Simulation summary

Within DFT-HSE06, KBrCl6 (C2/m) is found to have a theoretical smallest direct band-gap energy Eg,dir of 3.20 eV and a bandgap calculated with spin–orbit coupling (SOC) of 3.14 eV.
Within DFT-HSE06, CuNa6F12 (R-3) is found to have a theoretical smallest direct band-gap energy Eg,dir of 3.09 eV.
Within DFT-HSE06, RuHfCaO6 (P-31c) is found to have a theoretical smallest direct band-gap energy Eg,dir of 0.52 eV.
Within DFT-HSE06, NpCdTl2Cl8 (P2/m) is found to have a theoretical smallest direct band-gap energy Eg,dir of 2.72 eV.
Within DFT-HSE06, ScCo2KCl8 (C2/m) is found to have a theoretical smallest direct band-gap energy Eg,dir of 4.16 eV.
PaGaKCl6 (P-31c) was studied in DFT-HSE06, where its theoretical smallest direct band-gap energy Eg,dir equals 3.47 eV.
PbMn3Br8 (R-3m) was studied in r²SCAN+U+rVV10, where its theoretical smallest direct band-gap energy Eg,dir equals 3.63 eV and its bandgap calculated with spin–orbit coupling (SOC) equals 3.13 eV.
TiBa3S5 (I4/mcm) was studied in DFT-HSE06, where its theoretical smallest direct band-gap energy Eg,dir equals 2.21 eV and its bandgap calculated with spin–orbit coupling (SOC) equals 2.21 eV.
CrTlGeCl6 (P312) was studied in r²SCAN+U+rVV10, where its theoretical smallest direct band-gap energy Eg,dir equals 1.76 eV and its bandgap calculated with spin–orbit coupling (SOC) equals 1.68 eV.
Within DFT-HSE06, Rb2AgBr2Cl2 (Pmm2) is found to have a theoretical smallest direct band-gap energy Eg,dir of 1.48 eV.
InTl5I6 (C2/m) was studied in r²SCAN+rVV10, where its theoretical smallest direct band-gap energy Eg,dir equals 1.95 eV and its bandgap calculated with spin–orbit coupling (SOC) equals 1.67 eV.
ZnV4(PO4)6 (P-1) was studied in DFT-HSE06, where its theoretical smallest direct band-gap energy Eg,dir equals 2.81 eV.
Within DFT-HSE06, EuB3H12 (Fm-3c) is found to have a theoretical smallest direct band-gap energy Eg,dir of 2.68 eV.
SrPuO3 (strontium plutonate) (Imma) was studied in DFT-HSE06, where its theoretical smallest direct band-gap energy Eg,dir equals 3.09 eV.
Within r²SCAN+U, PuLaNa2O6 (P2_1/c) is found to have a theoretical smallest direct band-gap energy Eg,dir of 2.25 eV and a bandgap calculated with spin–orbit coupling (SOC) of 1.78 eV.
Within DFT-r2SCAN, V2Ag2O7 (C2/c) is found to have a theoretical smallest direct band-gap energy Eg,dir of 0.66 eV.
Hf2ON2 (P1) was studied in DFT-HSE06, where its theoretical smallest direct band-gap energy Eg,dir equals 3.28 eV, its bandgap calculated with spin–orbit coupling (SOC) equals 3.15 eV and its theoretical direct gap Eg,dir with spin-orbit coupling included equals 3.28 eV.
CeSe4Br6 (P-1) was studied in r²SCAN+rVV10, where its theoretical smallest direct band-gap energy Eg,dir equals 1.10 eV.
BaFeNpO5 (C2/c) was studied in DFT-HSE06, where its theoretical smallest direct band-gap energy Eg,dir equals 2.11 eV.
Within DFT-HSE06, CuKSe (P6_3/mmc) is found to have a theoretical smallest direct band-gap energy Eg,dir of 1.35 eV and a bandgap calculated with spin–orbit coupling (SOC) of 1.34 eV.
Within DFT-HSE06, Ba3Sc2O6 (I4/mmm) is found to have a theoretical smallest direct band-gap energy Eg,dir of 3.42 eV and a bandgap calculated with spin–orbit coupling (SOC) of 3.42 eV.
Within DFT-HSE06, EuB5O7F3 (Cmc2_1) is found to have a theoretical smallest direct band-gap energy Eg,dir of 4.00 eV.
C11H10N2O2S2 (P-1) was studied in r²SCAN+rVV10, where its theoretical smallest direct band-gap energy Eg,dir equals 2.64 eV.
Mn2AgRbBr6 (C2/c) was studied in r²SCAN+U+rVV10, where its theoretical smallest direct band-gap energy Eg,dir equals 3.32 eV.
Ba4InReO8 (Cmmm) was studied in DFT-HSE06, where its theoretical smallest direct band-gap energy Eg,dir equals 1.58 eV.
BaSrBiNbO6 (P222) was studied in DFT-HSE06, where its theoretical smallest direct band-gap energy Eg,dir equals 3.39 eV, its bandgap calculated with spin–orbit coupling (SOC) equals 2.94 eV and its theoretical direct gap Eg,dir with spin-orbit coupling included equals 2.94 eV.
Within DFT-HSE06, NbAg7S6 (P1) is found to have a theoretical smallest direct band-gap energy Eg,dir of 1.53 eV and a bandgap calculated with spin–orbit coupling (SOC) of 1.52 eV.
HfSc2MgS6 (R3) was studied in DFT-r2SCAN, where its theoretical smallest direct band-gap energy Eg,dir equals 2.18 eV and its bandgap calculated with spin–orbit coupling (SOC) equals 2.01 eV.
NiPdUO6 (P42nm) was studied in r²SCAN+U, where its theoretical smallest direct band-gap energy Eg,dir equals 1.41 eV and its bandgap calculated with spin–orbit coupling (SOC) equals 1.29 eV.
Within DFT-HSE06, In4BiLiS8 (R3m) is found to have a theoretical smallest direct band-gap energy Eg,dir of 1.60 eV, a bandgap calculated with spin–orbit coupling (SOC) of 0.70 eV and a theoretical direct gap Eg,dir with spin-orbit coupling included of 1.61 eV.
Cs2BaCdI6 (Fm-3m) was studied in DFT-HSE06, where its theoretical smallest direct band-gap energy Eg,dir equals 3.44 eV, its bandgap calculated with spin–orbit coupling (SOC) equals 3.21 eV and its theoretical direct gap Eg,dir with spin-orbit coupling included equals 3.21 eV.
Within DFT-HSE06, AgSe2O5 (C2/c) is found to have a theoretical smallest direct band-gap energy Eg,dir of 1.68 eV.